First-principles data

MACE-MPA-0 (machine-learned potential) run on RbZnSbI6 (#149) finished: ΔEf = -0.81 eV per atom
DFT (r2SCAN) run on HfNi2Si3 (P-4m2) finished: ΔEf = -0.47 eV per atom
MACE-MPA-0+D3(BJ) (machine-learned potential) run on Sc2SiGeSe6 (#146) finished: ΔEf = -1.06 eV per atom
hybrid DFT (HSE06) run on TaNb5Si4 (P4/m) finished: ΔEf = -0.77 eV per atom
r2SCAN+SOC run on Ta2NbIr (P4/mmm) finished: ΔEf = -0.43 eV per atom
r2SCAN+SOC run on Cs2RbNa3As2 (#166) finished: ΔEf = -0.44 eV per atom
hybrid DFT (HSE06) run on Zr3Ir2AgAl3 (#189) (remark: doubtful: it includes the strain energy of another functional's geometry) finished: ΔEf = -0.81 eV per atom
SCAN+rVV10 run on LiMgHgBi (#216) finished: ΔEf = -0.41 eV per atom
DFT-PBEsol run on YGa2AlN4 (Pm) finished: ΔEf = -0.97 eV per atom
DFT (r2SCAN) run on Mg7ZnO8 (#166) finished: ΔEf = -2.86 eV per atom
PET-OMat-S (machine-learned potential) run on Ru2Si (P-62m) finished: ΔEf = -0.29 eV per atom
rVV10 run on Hf3SSe5 (#156) finished: ΔEf = -1.35 eV per atom
DFT-PBEsol run on YNi4Ga (Cmmm) finished: ΔEf = -0.51 eV per atom
r2SCAN-L run on RhNi2Al3 (P4/mmm) finished: ΔEf = -0.79 eV per atom
DFT (LDA) run on InAlSe3 (#9) (remark: doubtful: it includes the strain energy of another functional's geometry) finished: ΔEf = -0.63 eV per atom
DFT-PBEsol run on Sr2As2O2TeSe2 (#12) finished: ΔEf = -1.41 eV per atom